DFT results

* IrPt (I41/amd): r²SCAN E_f 0.07 eV per atom